Simulation summary

Crystal & Space group & System & Theory & Remark & Result \\
\hline
N(CH$_3$)$_2$* dissociation to CH$_3$NCH$_2$* + H* on the NiAl(110) surface exposing both Al and Ni & - & - & rev-vdW-DF2 & this method missed its lab check & E$_a$ from the adsorbed reactant 0.82 eV \\
InGaZnO4 & P2/m & Re on Ga's site, with its cations ordered, net spin 0 μB at charge +4 and 1 μB at charge +3 & DD-r2SCAN & an unsure charge correction; the carrier changes its orbital on the way; from an extrapolated curve; such barriers missed their lab check, and real ones can be far lower & classical barrier for electron capture at charge state +4 (configuration-coordinate diagram) 1.25 eV \\
dissociative electron capture by SeH(SH) in the gas phase giving SeH + SH⁻ & - & - & ωB97M-V//ωB97X-D3(BJ) & not checked against measurements & thermochemical reaction threshold ΔE(0 K) 0.05 eV \\
CH$_3$-terminated amorphous SiO$_2$ (4.1 Si-CH$_3$ nm⁻²) & - & C atom (in a molecule with no bond to the surface; bonded to H and 2 N; C-N 1.32 to 1.34 Å) of intact adsorbed 1,2,4-triazole, at a coverage of 0.69/nm² & r2SCAN ΔSCF on r2SCAN+rVV10 geometries & not checked against measurements; one small patch, and a learned potential made the glass & core-level C 1s binding-energy shift (relative to C bonded to H and 2 N in gaseous triazole, 1.32 and 1.34 Å from its heavy neighbours) -1.72 eV; initial-state part of the C 1s shift (relative to C bonded to H and 2 N in gaseous triazole, 1.32 and 1.34 Å from its heavy neighbours) -0.56 eV; final-state (screening) part of the C 1s shift (relative to C bonded to H and 2 N in gaseous triazole, 1.32 and 1.34 Å from its heavy neighbours) -1.16 eV \\
alpha-Si$_3$N$_4$ & P31c, #159 & $\mathrm{Pd_{Si}}$, 6c Wyckoff site, 4 N neighbors, mean distance 1.74 Å & r2SCAN with HSE06 band edges & less sure for a partly filled d or f shell; the host's gap may be too narrow & (0/+) donor level above the valence band 1.18 eV; (0/+) donor level below the conduction band 4.96 eV; (-/0) acceptor level above the valence band 2.22 eV; (-/0) acceptor level below the conduction band 3.91 eV; (2-/-) double acceptor level above the valence band 3.48 eV; (2-/-) double acceptor level below the conduction band 2.65 eV \\
wz-AlN with La on 16.7% of all cation sites, added plane by plane to adjacent (0001) layers & - & σ = 0, Al$_{40}$La$_8$N$_{48}$ supercell & PBEsol & the same calculation in r2SCAN+rVV10 missed its lab check & kt² 6.8 % \\
gas-phase reaction SiCl3(CH2CH2CH3) + Si(OH)2(OSiH3)2 → Si(OH)(OSiH3)2(OSiCl2(CH2CH2CH3)) + HCl & - & second reactant: a molecular model of a geminal silanol; surface modeled: silica & ωB97M-V//ωB97X-D3(BJ) & not checked against measurements; part of the path wasn't followed, so the barrier may be higher & activation enthalpy at 298 K relative to the separated reactants on the singlet surface 47.3 kJ/mol \\
bare Cu(111) versus β-Si3N4(0001) with 6.0 OH and 6.0 NH per nm² & - & initial uptake of HfCl4 after the inhibitor acetylacetone (enol) (100 Pa; a full layer wherever it stays), precursor at 10 Pa & transition-state theory on r2SCAN+rVV10 (no better than guessing on published processes) & this method missed its lab check on sticking probabilities; first steps on ideal surfaces, not a film's selectivity; the slab has a lower form; this approach missed its lab check on selectivity; uptake on Cu(111) may be too high; uptake on hydroxylated Si3N4 may be too low & orders of magnitude in uptake-rate ratio, Cu(111) over hydroxylated Si$_3$N$_4$, at 350 °C 6.2 \\
oxygen interstitial (O_i) in a-In-Ga-Zn-O with In:Ga:Zn = 3:2:1 & - & at a site where it rests at charge 0 as a peroxide ion, with O bonded to Ga at 1.93 Å, In at 2.28 Å, and O bonded to In at 2.25 Å, Fermi level at the conduction band minimum, against ½O2 & HSE06 & a learned potential made the glass; not checked against measurements, and a related check on crystals missed; a single hole may be bound too weakly; one site in one model; a lower form of another sort isn't counted & defect formation energy E^f[X^q] for q = -1 0.90 eV \\
CoSi$_2$ (fluorite, C1), Σ11 (113)[1-10] symmetric tilt GB, Ta on Si site & - & one impurity atom per 0.94 nm² & RPBE & not checked against measurements; the fracture surfaces are metastable & Δ(2γ_int) per solute atom in the Rice-Wang model, solute in the as-cleaved position (negative = embrittling) 0.36 eV \\
gaseous Ta(SiMe3)F4 & - & name: tetrafluoro(trimethylsilyl)tantalum & ωB97X-D3(BJ) & - & Hirshfeld atomic charge of Ta 0.79 e; Hirshfeld charge on the trimethylsilyl ligand 0.09 e; Hirshfeld atomic charge of each F -0.22 e \\
CrB-type ZrAl & Cmcm, #63 & - & RPBE + Boltzmann transport & the same calculation in r2SCAN missed its lab check & electron mean free path λ along a at 295 K, from the ρλ product and the phonon-limited resistivity 3.49 nm; EMFP at 295 K, ∥ b (ρλ product / phonon-limited resistivity) 4.03 nm; electron mean free path in the c direction at 295 K, as the ρλ product over the electron-phonon resistivity 4.46 nm; current-weighted electron mean free path along the a axis at 295 K 4.15 nm; b-axis electron mean free path at 295 K (current-weighted average) 4.11 nm; current-weighted electron mean free path along the c axis at 295 K 4.76 nm \\
SiC & P6$_3$mc, #186 & 4H, uniaxial tensile stress along [10-11] & r2SCAN & - & smallest Christoffel matrix eigenvalue ρv² over all directions at 17.5% tensile strain 55.0 GPa \\
beryllium–gallium neutral-atom pair in isolation & - & energetically most favorable electronic state identified & scalar-relativistic r2SCAN & - & E$_{HOMO}$ at R = 0.8 Å -5.46 eV; E$_{HOMO}$ at R = 0.9 Å -5.46 eV; E$_{HOMO}$ at R = 1 Å -5.43 eV; E$_{HOMO}$ at R = 1.1 Å -5.43 eV; E$_{HOMO}$ at R = 1.2 Å -5.46 eV; E$_{HOMO}$ at R = 1.3 Å -5.53 eV \\
the aqueous cleavage of the Ge-N bond of Ge(OH)3-NH2 (a cluster model of the oxidised surface of a nitride of Ge) by H2O2 (keeping its O-O bond) & - & 3 further explicit waters, etchant at 1 mol/L, an alternative to the lowest path found, associative path & ωB97M-V/SMD//B3LYP-D4 & this method missed its lab check & largest free energy barrier at 25 °C measured from the reactants or any preceding minimum 54.7 kJ/mol \\
CHCH2CH2C adsorbed on Ir(211) & - & - & optB88-vdW//rev-vdW-DF2 & the same calculation in rev-vdW-DF2 missed its lab check & ΔE$_{form}$ (ref. CH$_4$(g) and H$_2$(g)) 2.35 eV \\